Computed values

We ran HISS on Vac_Si in hafnon (hafnium silicate) (net spin 1 μB at charge -1 and 2 μB at charge -2, in a metastable form at charge -1) (remark: may be a broken-symmetry spin state; one charge is never the lowest (negative U); the spin is unsure) and found that its mass-weighted displacement ΔQ between the charge states (-1/-2) is 4.01 amu^½ Å and its largest displacement of an atom between the charge states (-1/-2) is 0.20 Å.

When an In atom (bonded to 6 O; 3.77 Å from the defect) at interstitial H (charge -1; as H on metal; nearest metals In at 1.8 Å, In at 2.1 Å, In at 2.7 Å, Zn at 3.1 Å and Zn at 3.4 Å) in indium zinc oxide (amorphous, 2 In per 1 Zn) is calculated with r2SCAN (remark: such values missed their lab check, which had only other elements; a learned potential made the glass; usually not the lowest form at this charge), the quadrupole coupling C_Q of ¹¹⁵In is -221 MHz and the field-gradient asymmetry η is 0.77.

We ran ωB97X-D3(BJ) on the exchange reaction HfCl4(g) + Al(C2H5)3(g) → Hf(C2H5)Cl3(g) + Al(C2H5)2Cl(g) and found that its reaction entropy at 298 K and 1 bar is 24.4 J/(mol K) and its zero-point contribution to the reaction enthalpy is -0.2 kJ/mol.

We ran ωB97M-V//ωB97X-D3(BJ) on the gas-phase dissociation Ta(NtBu)(OH)⁻ → Ta(OH)⁻ + NtBu (remark: not checked against measurements) and found that its dissociation energy at 0 K is 6.48 eV.

We ran ωB97M-V//ωB97X-D3(BJ) on the gas-phase dissociation GeH2(thf)⁺ → GeH2⁺ (as loosely held pieces) + THF (thf: tetrahydrofuran) (remark: not checked against measurements) and found that its dissociation energy at 0 K is 2.42 eV.

We ran optB88-vdW//r2SCAN+rVV10 on the reaction [CH2O]* + Mo(cht)(CO)3 → [CH2O]Mo(cht)(CO)2* + CO (Mo(cht)(CO)3 = tricarbonyl(cycloheptatriene)molybdenum) at a full inhibitor layer of trimethoxy(propyl)silane (bound by Si(nPr)(OMe)3 → SiC5H13O2* + CH2O* + ½ H2; 2.0 per nm²) on clean Mo(110) (1.54 nm² cell) (remark: not checked against measurements; a spectator ligand has slipped on or left its metal) and found that its reaction energy (from the separated reactants to the adsorbed products) is 1.30 eV and its reaction energy (from the separated reactants to the separated products) is 2.39 eV.

When gaseous SiEtF2 (name: ethyldifluorosilicon) is calculated with ωB97X-D3(BJ), the Si-C distance (center to ligand) is 1.872 Å, the Si-F distance (center to ligand) is 1.606 Å, the C-Si-F angle is 108 degrees and the F-Si-F angle is 106 degrees.

When a Zn atom (neighbours O at 1.91, 1.91 and 1.93 Å; nearest metal Zn at 2.91 Å; 2.23 Å from the defect) at an O vacancy (charge +1; the missing O was bonded to 2 Ga and 1 Zn; nearest metals Ga at 1.8 Å, Zn at 2.2 Å, Ga at 2.9 Å, Zn at 2.9 Å and Ga at 3.2 Å) in gallium zinc oxide (amorphous, 1 Ga per 1 Zn) is calculated with HSE06 on r2SCAN geometries (remark: not checked against measurements; a learned potential made the glass; the isotropic part lacks core polarization; this form is never the stable one in HSE06), the isotropic ⁶⁷Zn hyperfine coupling is 31.3 MHz, the principal ⁶⁷Zn hyperfine value (smallest in size) is 26.7 MHz, the principal ⁶⁷Zn hyperfine value (middle in size) is 30.0 MHz and the principal ⁶⁷Zn hyperfine value (largest in size) is 37.1 MHz.

When an In atom (bonded to 5 O; 2.72 Å from the defect) at interstitial H (charge -1; as a hydroxyl; nearest metals Zn at 2.5 Å, In at 2.7 Å, In at 2.7 Å, Ga at 2.9 Å and Ga at 3.6 Å) in amorphous InGaZnO4 of low density (4.75 g/cm³) is calculated with r2SCAN (remark: such values missed their lab check, which had only other elements; a learned potential made the glass; it may ionize in a larger cell; metals trap two of the electrons, and in HSE06 such forms are almost never as stable as charge +1), the quadrupole coupling C_Q of ¹¹⁵In is -313 MHz and the field-gradient asymmetry η is 0.39.

We ran PBEsol on r2SCAN geometries on the intrinsic stacking fault (ISF) on (111) in gallium arsenide (GaAs) (space group F-43m, no. 216) (under 2% compressive biaxial strain in the plane) (remark: not checked against measurements) and found that its fault energy is 35.4 mJ/m².

We ran ωB97M-V/C-PCM//B3LYP-D4 with no outer waters on Cl⁻ binding to [SnCl3(H2O)3]⁺ in water (giving [SnCl4(H2O)2] + H2O) (remark: the same calculation in ωB97M-V/SMD missed its lab check) and found that its log10 of the binding constant at 25 °C is 12.9.

When polar orthorhombic (Pca21) Hf0.5Zr0.5O2 with Nb on 6.25% of the cation sites and N on 3.12% of the anion sites (stress-free, one quasi-random Hf15Zr15Nb2O62N2 cell, single domain, axis 1 the long one and 3 along the polarization as counted from fluorite) is calculated with LDA (remark: not checked against measurements), the piezoelectric constant e33 is -1.57 C/m², the piezoelectric constant e31 is -1.47 C/m², the piezoelectric constant e32 is -1.65 C/m², the piezoelectric constant e15 is -0.25 C/m² and the piezoelectric constant e24 is 0.82 C/m².

We ran LAK on r2SCAN geometries on an O atom (bonded to 3 In and 1 Zn; 3.44 Å from the defect) at interstitial H (charge +1; as a hydroxyl; nearest metals Zn at 2.2 Å, In at 2.6 Å, In at 2.7 Å, In at 2.8 Å and In at 2.9 Å) in amorphous In-Ga-Zn oxide (In:Ga:Zn = 10:1:1) (remark: such values missed their lab check; a learned potential made the glass) and found that its quadrupole coupling C_Q of ¹⁷O is 2.17 MHz.

When rutile TiO2 with 2 Ti replaced by Al and 1 oxygen vacancy in a supercell of 16 formula units (lowest arrangement found, (110) film at +1% biaxial strain, space group Cm, the ideal rutile cell's axes a ≤ b, single domain at 0 K and fixed strain) is calculated with r2SCAN+rVV10 with PBEsol's Born charges and ε∞ (remark: this method missed its lab check; the rutile cell can't hold a distortion that may lower it; for one orientation of the dopants; the cell is polar, so this may be a frozen ferroelectric's response; r2SCAN+rVV10 missed a lab check of how strain shifts anatase's soft mode; undoped rutile TiO2 comes out much too soft), the polarization induced by 1 MV/cm (normal to the film, in the softer sense) is 6.10 μC/cm² and the energy density stored at 1 MV/cm (normal to the film, in the softer sense) is 2.99 J/cm³.

We ran transition-state theory on optB88-vdW//r2SCAN+rVV10 on the reaction Hf(NEtMe)4 → Hf(NEtMe)3* + NEtMe* (Hf(NEtMe)4 = tetrakis(ethylmethylamido)hafnium) at a full inhibitor layer of pyridine (bound by pyridine → C5H4N* + ½ H2; 4.7 per nm²) on clean W(110) (1.48 nm² cell, gas at 10 Pa) (remark: not checked against measurements; from a constrained structure, not a true saddle; the final products' energy is unknown; the inhibitors move aside, over an unknown barrier; with estimated vibrations) and found that its log10 of the net rate per site in s⁻¹, ignoring competing reactions (150 °C) is -63.5, its log10 of the net rate per site in s⁻¹, ignoring competing reactions (250 °C) is -52.7 and its log10 of the net rate per site in s⁻¹, ignoring competing reactions (350 °C) is -45.3.

We ran r2SCAN+rVV10 on the reaction SnH2* → Sn* + H2(g) (elimination from an adsorbed fragment; the group's H leaves with one of its own H atoms) bridging neighbouring atoms of two dimers in one row (Ge and Ge) on otherwise H-covered Si(001)-2×1, with its top layer of Ge (2.36 nm² cell) and found that its zero-point correction to the activation barrier is -0.09 eV and its zero-point correction to the reaction energy (to the separated products) is -0.08 eV.